According to DFT-PBE, the (100) surface of NbAs$_{2}$ (niobium diarsenide) (C2/m) (slab thickness = 8.2 Å) has a mean nearest-neighbour (NN) spacing of 2.639 angstrom, a film thickness (nucleus to nucleus) of 6.478 angstrom and a shortest interatomic distance d$_{min}$ of 2.583 angstrom. At the rev-vdW-DF2 level, a sheet of graphite (C) (P63/mmc) (2 layers) shows a mean nearest-neighbour (NN) spacing of 1.425 angstrom, a vertical height h between the lowest and highest atoms of 3.364 angstrom and a mean interlayer distance of 3.364 angstrom. According to DFT-PBEsol, the (11$\bar{2}$0) surface of ordered Ga$_{0.5}$Al$_{0.5}$Sb (R3m) (slab thickness = 8.7 Å) has a mean nearest-neighbour (NN) spacing of 2.644 angstrom, a film thickness (nucleus to nucleus) of 7.156 angstrom and a shortest interatomic distance d$_{min}$ of 2.628 angstrom. According to DFT-PBEsol, the (11$\bar{2}$0) surface of L11 NiCu (slab thickness = 3.7 Å) has a mean nearest-neighbour (NN) spacing of 2.365 angstrom, a film thickness (nucleus to nucleus) of 2.422 angstrom and a shortest interatomic distance d$_{min}$ of 2.247 angstrom. According to DFT-PBEsol, a nanosheet of Cr$_{4}$SO$_{3}$Br$_{4}$ has a mean nearest-neighbour (NN) spacing of 2.175 angstrom, a vertical height h between the lowest and highest atoms of 5.473 angstrom, an a-axis lattice constant of 6.614 angstrom, a b lattice parameter of 8.139 angstrom, an average distance from S to its 4 nearest neighbors of 2.251 angstrom and an average distance from O to its 4 nearest neighbors of 2.048 angstrom. According to DFT-PBEsol, the (100) surface of Sr$_{4}$BiSb (I4mm) (slab thickness = 7.5 Å) has a mean nearest-neighbour (NN) spacing of 3.374 angstrom, a film thickness (nucleus to nucleus) of 6.313 angstrom and a shortest interatomic distance d$_{min}$ of 3.204 angstrom. According to DFT-PBE, the (11$\bar{2}$0) surface of Pd$_{2}$BiSb (P$\bar{6}$m2) (slab thickness = 6.3 Å) has a mean nearest-neighbour (NN) spacing of 2.705 angstrom, a film thickness (nucleus to nucleus) of 4.330 angstrom and a shortest interatomic distance d$_{min}$ of 2.641 angstrom. At the DFT-PBE level, the (010) surface of Ta$_{5}$WC$_{6}$ (Cmmm) (slab thickness = 6.7 Å) shows a mean nearest-neighbour (NN) spacing of 2.160 angstrom, a film thickness (nucleus to nucleus) of 4.705 angstrom and a shortest interatomic distance d$_{min}$ of 2.084 angstrom. At the DFT-PBEsol level, the (001) surface of TiGe$_{2}$O$_{6}$ (C2) (slab thickness = 11.6 Å) shows a mean nearest-neighbour (NN) spacing of 1.760 angstrom, a film thickness (nucleus to nucleus) of 9.260 angstrom and a shortest interatomic distance d$_{min}$ of 1.740 angstrom. According to DFT-PBEsol, a (110) film of AlAs (about 8 Å thick, with N for the outermost As) has a mean nearest-neighbour (NN) spacing of 2.064 angstrom, a vertical height h between the lowest and highest atoms of 4.594 angstrom and a d$_{NN}$ between a substituted site and the rest of the film of 1.859 angstrom. According to DFT-PBEsol, the (10$\bar{1}$0) surface of 2H-calcium digermanide (slab thickness = 3.5 Å) has a mean nearest-neighbour (NN) spacing of 2.621 angstrom, a film thickness (nucleus to nucleus) of 3.677 angstrom and a shortest interatomic distance d$_{min}$ of 2.467 angstrom. According to DFT-PBEsol, the (010) surface of sinoite (disilicon dinitride oxide) (slab thickness = 8.3 Å) has a mean nearest-neighbour (NN) spacing of 1.648 angstrom, a film thickness (nucleus to nucleus) of 6.962 angstrom and a shortest interatomic distance d$_{min}$ of 1.608 angstrom. At the DFT-r2SCAN level, the (10$\bar{1}$0) surface of B4 zinc oxide (slab thickness = 5.6 Å) shows a mean nearest-neighbour (NN) spacing of 1.877 angstrom, a film thickness (nucleus to nucleus) of 3.802 angstrom and a shortest interatomic distance d$_{min}$ of 1.856 angstrom. At the DFT-PBE level, the (100) surface of ordered Hg$_{0.2}$Zn$_{0.8}$Se$_{0.8}$Te$_{0.2}$ (Imm2) (slab thickness = 6.3 Å) shows a mean nearest-neighbour (NN) spacing of 2.495 angstrom, a film thickness (nucleus to nucleus) of 4.726 angstrom and a shortest interatomic distance d$_{min}$ of 2.443 angstrom. According to DFT-PBEsol, the (11$\bar{2}$0) surface of ordered Cd$_{0.5}$Hg$_{0.5}$S$_{0.5}$Te$_{0.5}$ (P3m1) (slab thickness = 8.7 Å) has a mean nearest-neighbour (NN) spacing of 2.563 angstrom, a film thickness (nucleus to nucleus) of 7.549 angstrom and a shortest interatomic distance d$_{min}$ of 2.464 angstrom. At the DFT-PBE level, the (11$\bar{2}$0) surface of Al$_{3}$As$_{2}$Sb (P3m1) (slab thickness = 8.3 Å) shows a mean nearest-neighbour (NN) spacing of 2.499 angstrom, a film thickness (nucleus to nucleus) of 7.305 angstrom and a shortest interatomic distance d$_{min}$ of 2.449 angstrom. At the DFT-PBEsol level, the (11$\bar{2}$0) surface of Al$_{2}$CTe (R3m) (slab thickness = 5.4 Å) shows a mean nearest-neighbour (NN) spacing of 2.093 angstrom, a film thickness (nucleus to nucleus) of 4.521 angstrom and a shortest interatomic distance d$_{min}$ of 1.863 angstrom. At the r2SCAN+D3(BJ) level, a nanosheet of HfSn$_{3}$S$_{8}$ (C2/m) (2-layer stack) shows a mean nearest-neighbour (NN) spacing of 2.555 angstrom, a vertical height h between the lowest and highest atoms of 8.921 angstrom and a mean interlayer distance of 5.975 angstrom. At the DFT-PBEsol level, a (100) film of W4Mo (about 13 Å thick ({211} on the underlying cubic axes), with Co for the outermost W) shows a mean nearest-neighbour (NN) spacing of 2.519 angstrom, a vertical height h between the lowest and highest atoms of 10.55 angstrom and a d$_{NN}$ between a substituted site and the rest of the film of 2.315 angstrom. According to DFT-PBE, a (001) thin film of Ru (ruthenium) (~10 Å thick, outermost Ru replaced by Mo) has a mean nearest-neighbour (NN) spacing of 2.685 angstrom, a vertical height h between the lowest and highest atoms of 7.726 angstrom and a d$_{NN}$ between a substituted site and the rest of the film of 2.746 angstrom. At the PBE+D3(BJ) level, a nanosheet of tetragonal iron telluride (1L) shows a mean nearest-neighbour (NN) spacing of 2.548 angstrom, a vertical height h between the lowest and highest atoms of 3.678 angstrom and an a-axis lattice constant of 3.578 angstrom. According to DFT (LDA), the (11-20) surface of GaAlAsBi (R3m) (8.4 Å film) has a mean nearest-neighbour (NN) spacing of 2.504 angstrom, a film thickness (nucleus to nucleus) of 7.472 angstrom and a shortest interatomic distance d$_{min}$ of 2.429 angstrom. At the DFT-PBE level, a (10-10) film of BaTaS3 (about 12 Å thick, with Te for the outermost S) shows a mean nearest-neighbour (NN) spacing of 2.675 angstrom, a vertical height h between the lowest and highest atoms of 11.02 angstrom and a d$_{NN}$ between a substituted site and the rest of the film of 2.858 angstrom. At the DFT-PBE level, the (010) surface of NbW (Cmmm) (slab thickness = 9.1 Å) shows a mean nearest-neighbour (NN) spacing of 2.737 angstrom, a film thickness (nucleus to nucleus) of 6.898 angstrom and a shortest interatomic distance d$_{min}$ of 2.671 angstrom.